Simulation summary

- Nb3GeC in Cmcm: r2SCAN meta-GGA density 8.18 g/cm³, energy above competing phases -16 meV/atom, cohesive energy 6.79 eV/atom, states at Fermi level 0.45 per eV per atom